DFT results

Within RPBE + dilute-defect thermodynamics, orthorhombic Ru<sub>2</sub>Si [No. 62] (0.2 atomic percent excess silicon) (remark: the same calculation in r2SCAN missed its lab check on diffusion in compounds; a lower path may exist) is found to have an effective activation energy at 300 °C of diffusion by the Ru antisite-vacancy pair, formation plus migration (along a) of 8.12 eV, an effective activation energy at 300 °C of diffusion by the Si antisite-vacancy pair, formation plus migration (along a) of 2.18 eV, an effective activation energy at 300 °C of diffusion by the divacancy, formation plus migration (along a) of 5.49 eV, an effective activation energy at 300 °C of diffusion by the Ru interstitial, formation plus migration (along a) of 4.82 eV and an effective activation energy at 300 °C of diffusion by the Si interstitial, formation plus migration (along a) of 3.07 eV.